DFT results

compound	space group	case	theory	remark	result
CdZn$_{2}$SSe$_{2}$	Imm2, #44	with the lattice vectors of MgZn$_{2}$SSe$_{2}$	r2SCAN	-	mean nearest-neighbour distance 2.411 Å; mean Cd-site bond distance (CN = 4) 2.555 Å
Zr3SSe5	P3m1	on the lattice of Sn3SSe5	r2SCAN+D3(BJ)	-	mean nearest-neighbour distance 2.669 Å; mean Zr-site bond distance (CN = 6) 2.677 Å
AlPSiSe	P3m1, #156	with the lattice vectors of AlAsSiSe	r2SCAN+D3(BJ)	-	mean nearest-neighbour distance 2.380 Å; mean P-site bond distance (CN = 3) 2.340 Å
Zr$_{2}$Ni$_{2}$GeSi	P4mm, #99	with the lattice vectors of Nb$_{2}$Ni$_{2}$GeSi	r2SCAN	-	mean nearest-neighbour distance 2.423 Å; mean Zr-site bond distance (CN = 13) 2.902 Å
Mg$_{2}$PbZnSe$_{4}$	I$\bar{4}$2m, #121	with the lattice vectors of Mg$_{2}$HgZnSe$_{4}$	HSE06	-	mean nearest-neighbour distance 2.503 Å; mean Pb-site bond distance (CN = 4) 2.869 Å
AuC$_{2}$N$_{3}$	Cmcm, #63	+2.4% biaxial strain parallel to (001), zero out-of-plane strain	HSE06+D3	-	mean nearest-neighbour distance 1.312 Å; shortest Au–neighbor distance in the first coordination shell 1.954 Å; longest Au–neighbour distance in the first coordination sphere 1.954 Å
Hf$_{2}$VMo$_{2}$	R$\bar{3}$m, #166	+3.6% [11$\bar{2}$0] uniaxial strain, lateral dimensions fixed	r2SCAN	-	mean nearest-neighbour distance 2.699 Å; shortest V–neighbor distance in the first coordination shell 2.855 Å; longest V–neighbour distance in the first coordination sphere 3.238 Å
GaS (gallium(II) sulfide)	Pnnm, #58	+2% [100] uniaxial strain, lateral dimensions fixed	r2SCAN	-	mean nearest-neighbour distance 2.320 Å; shortest S–neighbor distance in the first coordination shell 2.320 Å; longest S–neighbour distance in the first coordination sphere 2.346 Å
3R-tantalum disulfide	-	-3% [0001] uniaxial strain, lateral dimensions fixed	r2SCAN+D3(BJ)	-	mean nearest-neighbour distance 2.462 Å; shortest Ta–neighbor distance in the first coordination shell 2.461 Å; longest Ta–neighbour distance in the first coordination sphere 2.464 Å
NbTiCN	P-6m2	on the lattice of NbMoCN	r2SCAN	-	mean nearest-neighbour distance 2.200 Å; mean Ti-site bond distance (CN = 6) 2.168 Å
Rb2ZnF6	Fm-3m	on the lattice of Rb2HgF6	r2SCAN	-	mean nearest-neighbour distance 2.143 Å; mean Zn-site bond distance (CN = 6) 1.880 Å
Cu4AlGaS6	Cm	+2.4% biaxial strain in the (001) plane, other dimensions held	r2SCAN	-	mean nearest-neighbour distance 2.284 Å; shortest Al–neighbor distance in the first coordination shell 2.279 Å; longest Al–neighbour distance in the first coordination sphere 2.315 Å
Bi2SnMg	I-42d	using the MgSnSb2 cell parameters	r2SCAN	-	mean nearest-neighbour distance 2.812 Å; mean Bi-site bond distance (CN = 4) 2.828 Å
RbAgI$_{2}$O$_{6}$	Pm, #6	with the lattice vectors of RbKI$_{2}$O$_{6}$	PBEsol	-	mean nearest-neighbour distance 1.999 Å; mean Ag-site bond distance (CN = 12) 3.126 Å
CsBa$_{2}$O$_{6}$I	R3, #146	-	PBEsol	doubtful	mean nearest-neighbour distance 2.141 Å; length of lattice vector a 6.173 Å; lattice constant c 18.12 Å
CdCu2GeTeSe3	Cm	on the lattice of MgCu2GeTeSe3	r2SCAN	-	mean nearest-neighbour distance 2.448 Å; mean Cd-site bond distance (CN = 4) 2.692 Å